HfNiSi2 (Pmn21), (100) surface, 5.7 Å film by PET-OMat-S (machine-learned potential) → surface energy 1.33 J/m²
tungsten molybdenum platinum telluride (W₂MoPtTe₈) (Pm, No. 6) by r2SCAN+D3(BJ) → energy of formation -0.14 eV per atom